Computed values

Formula & Symmetry & System & Method & Result \\
\hline
barium hydride nitride (Ba$_{2}$NH) & R3m, no. 160 & neutral barium vacancy (VBa) (site 1 of 2), supercell size: 28 atoms & DFT (LDA) & total magnetic moment per cell 2 μB; maximum site-projected spin moment 0.498 μB \\
TaAu5 & - & (10-10) film, about 13 Å thick ({11-20} on the underlying hexagonal axes), with Pd for the outermost Au & DFT (r2SCAN) & electronic density of states near the Fermi level (within about 0.2 eV) 0.468 states/eV per atom \\